Calculated properties

At the PET-MAD-S 1.6 (machine-learned potential) level, Au<sub>4</sub>Ca<sub>4</sub>BiSb<sub>3</sub> [#215] shows a polycrystalline transverse sound velocity of 1.939 km s⁻¹ and a θ<sub>D</sub> from the mean sound velocity of 216.3 K.
According to GGA-PBEsol, NaFe<sub>2</sub>BiO<sub>6</sub> [#146] has a polycrystalline transverse sound velocity of 2.837 km s⁻¹ and a θ<sub>D</sub> from the mean sound velocity of 433.1 K.
According to PET-OMAD-S (machine-learned potential), ordered Ti<sub>3</sub>Al<sub>0.5</sub>Ga<sub>0.5</sub>C [#225] has a polycrystalline transverse sound velocity of 4.238 km s⁻¹ and a θ<sub>D</sub> from the mean sound velocity of 580.5 K.
At the GGA-PBEsol level, Ag<sub>2</sub>CdGeTe<sub>3</sub>Se [#8] shows a polycrystalline transverse sound velocity of 1.535 km s⁻¹ and a θ<sub>D</sub> from the mean sound velocity of 166.1 K.
According to GGA-PBEsol, OsSi<sub>4</sub>Sb<sub>4</sub> [#1] has a polycrystalline transverse sound velocity of 2.967 km s⁻¹ and a θ<sub>D</sub> from the mean sound velocity of 346.4 K.
At the GGA-PBEsol level, GaAl<sub>2</sub>N<sub>2</sub>Sb [#4] shows a polycrystalline transverse sound velocity of 3.474 km s⁻¹ and a θ<sub>D</sub> from the mean sound velocity of 469.5 K.
At the r²SCAN level, ordered Ge<sub>0.125</sub>Si<sub>0.875</sub> [#35] shows a polycrystalline transverse sound velocity of 4.422 km s⁻¹ and a θ<sub>D</sub> from the mean sound velocity of 525.6 K.
According to GGA-PBEsol, Zn3CdO4 [P-43m] has a polycrystalline transverse sound velocity of 2.283 km s⁻¹ and a θ<sub>D</sub> from the mean sound velocity of 328.2 K.
At the GGA-PBEsol level, ordered Cd<sub>0.25</sub>Zn<sub>0.5</sub>Hg<sub>0.25</sub>S<sub>0.25</sub>Te<sub>0.75</sub> [#38] shows a polycrystalline transverse sound velocity of 1.710 km s⁻¹ and a θ<sub>D</sub> from the mean sound velocity of 187.0 K.
At the Stillinger-Weber (force field) level, CdHg<sub>2</sub>Te<sub>3</sub> [#36] shows a polycrystalline transverse sound velocity of 1.482 km s⁻¹ and a θ<sub>D</sub> from the mean sound velocity of 153.1 K.
At the GGA-PBEsol level, V<sub>4</sub>Ru<sub>6</sub>ZnIn [#139] shows a polycrystalline transverse sound velocity of 3.239 km s⁻¹ and a θ<sub>D</sub> from the mean sound velocity of 450.7 K.
According to GGA-PBEsol, Y<sub>2</sub>Se<sub>3</sub> [#15] has a polycrystalline transverse sound velocity of 2.393 km s⁻¹ and a θ<sub>D</sub> from the mean sound velocity of 261.1 K.
According to PET-MAD-S 1.6 (machine-learned potential), Zn4TeSe3 [P-43m] has a polycrystalline transverse sound velocity of 2.300 km s⁻¹ and a θ<sub>D</sub> from the mean sound velocity of 264.0 K.
According to PET-OMAD-S (machine-learned potential), Zn<sub>4</sub>Hf<sub>4</sub>BiSb<sub>3</sub> [#107] has a polycrystalline transverse sound velocity of 1.964 km s⁻¹ and a θ<sub>D</sub> from the mean sound velocity of 237.0 K.
According to GGA-PBEsol, BaVNiSb<sub>2</sub> [#119] has a polycrystalline transverse sound velocity of 1.888 km s⁻¹ and a θ<sub>D</sub> from the mean sound velocity of 218.0 K.
According to LDA, Sc<sub>2</sub>Se<sub>3</sub> [#12] has a polycrystalline transverse sound velocity of 2.555 km s⁻¹ and a θ<sub>D</sub> from the mean sound velocity of 299.5 K.
According to GGA-PBEsol, SnCdSeTe [P4mm] has a polycrystalline transverse sound velocity of 1.668 km s⁻¹ and a θ<sub>D</sub> from the mean sound velocity of 185.5 K.
According to GGA-PBEsol, ordered FeSi<sub>0.25</sub>Ge<sub>0.75</sub> [#229] has a polycrystalline transverse sound velocity of 2.914 km s⁻¹ and a θ<sub>D</sub> from the mean sound velocity of 435.1 K.
According to GGA-PBEsol, KRbLaBiSe<sub>4</sub> [#10] has a polycrystalline transverse sound velocity of 1.933 km s⁻¹ and a θ<sub>D</sub> from the mean sound velocity of 202.6 K.
According to GGA-PBEsol, YBiO<sub>4</sub> [#15] has a polycrystalline transverse sound velocity of 2.770 km s⁻¹ and a θ<sub>D</sub> from the mean sound velocity of 391.9 K.
According to MACE-MPA-0 (machine-learned potential), CaMg2Y3Te3Se3 [Cm] has a polycrystalline transverse sound velocity of 2.202 km s⁻¹ and a θ<sub>D</sub> from the mean sound velocity of 246.3 K.
At the GGA-PBEsol level, TiAuZnSn [#47] shows a polycrystalline transverse sound velocity of 2.236 km s⁻¹ and a θ<sub>D</sub> from the mean sound velocity of 289.4 K.
According to GGA-PBEsol, Ru<sub>2</sub>CuAl [#47] has a polycrystalline transverse sound velocity of 3.212 km s⁻¹ and a θ<sub>D</sub> from the mean sound velocity of 456.8 K.
According to GGA-PBEsol, Zr4Fe2Pd2Bi3Sb [C2] has a polycrystalline transverse sound velocity of 2.435 km s⁻¹ and a θ<sub>D</sub> from the mean sound velocity of 296.4 K.
At the AM05 level, Ir<sub>2</sub>Si [#225] shows a polycrystalline transverse sound velocity of 2.199 km s⁻¹ and a θ<sub>D</sub> from the mean sound velocity of 302.6 K.
According to GGA-PBEsol, CdScNaH₆ [P-6] has a polycrystalline transverse sound velocity of 2.648 km s⁻¹ and a θ<sub>D</sub> from the mean sound velocity of 411.5 K.
According to GGA-PBEsol, Co<sub>4</sub>Pd<sub>5</sub> [#139] has a polycrystalline transverse sound velocity of 2.812 km s⁻¹ and a θ<sub>D</sub> from the mean sound velocity of 398.9 K.
At the PET-OMAD-S (machine-learned potential) level, Nb6MoW3 [Amm2] shows a polycrystalline transverse sound velocity of 2.140 km s⁻¹ and a θ<sub>D</sub> from the mean sound velocity of 281.1 K.
According to GGA-PBEsol, Mo3Si4Ge2 [C2] has a polycrystalline transverse sound velocity of 4.424 km s⁻¹ and a θ<sub>D</sub> from the mean sound velocity of 608.1 K.
According to PET-OMat-S (machine-learned potential), Pt<sub>4</sub>Mg<sub>3</sub>In<sub>5</sub> [#215] has a polycrystalline transverse sound velocity of 1.234 km s⁻¹ and a θ<sub>D</sub> from the mean sound velocity of 148.9 K.
According to PET-MAD-S 1.6 (machine-learned potential), ZrSc3In2Al2 [I4mm] has a polycrystalline transverse sound velocity of 2.946 km s⁻¹ and a θ<sub>D</sub> from the mean sound velocity of 354.4 K.
According to HSE, YSeO [#64] has a polycrystalline transverse sound velocity of 2.944 km s⁻¹ and a θ<sub>D</sub> from the mean sound velocity of 373.8 K.